Si(001)-2×1 surface without adsorbates, band of the Si-H stretch of SiH bonded to three Si (one mode per cell) at the reacting site after the step GeH3CH3(g) → GeH2CH3* + H* (at the two atoms of one dimer (bare Si and bare Si)), simulation cell of 2.4 nm²
functional: GGA-PBEsol
remark: not checked against measurements; the product may have lower forms; rough, from few k-points
infrared intensity (per cell, summed over both in-plane directions): 14 km/mol

SiO₂ (amorphous, surface OH: 4.1 nm⁻²), band of the C-C stretch of CH3 bonded to C (mixed with the N-C stretch of CH2 bonded to C and N; the lower in wavenumber of 2 such; 2 modes per cell) at the reacting site after the step O-H* + O-Hf(NEtMe)3* → (O)2Hf(NEtMe)2* + HNEtMe (earlier: Hf(NEtMe)4 binds at O-H and loses NEtMe as HNEtMe), simulation cell of 1.5 nm²
functional: GGA-PBEsol
remark: not checked against measurements; one small patch, and a learned potential made the glass; the product may have lower forms; rough, from few k-points
infrared intensity (per cell, summed over both in-plane directions): 64 km/mol

uncovered (0001) face of ruthenium, band of the skeletal bend at Ru bonded to C and 9 Ru (mixed with the skeletal bend at CH2 bonded to C and three Ru; antisymmetric Ru-C stretch of CH2 bonded to C and three Ru; one mode per cell) at the reacting site before the step ZnEt* → Zn* + Et* (earlier: ZnEt2 dissociates at its bond to Et), simulation cell of 1.0 nm²
functional: GGA-PBEsol
remark: not checked against measurements
infrared intensity (per cell, field normal to the surface): 0.0 km/mol

InGaZnO₄ (amorphous, surface OH: 6.9 nm⁻²), band of the O-H stretch of OH bonded to Al and In (one mode per cell) at the reacting site before the step O-H* + O-AlMe2* → (O)2AlMe* + CH4 (earlier: AlMe3 monomer binds at O-H and loses Me as CH4), simulation cell of 1.2 nm²
functional: GGA-PBEsol
remark: not checked against measurements; one small patch, and a learned potential made the glass; rough, from few k-points
infrared intensity (per cell, summed over both in-plane directions): 21 km/mol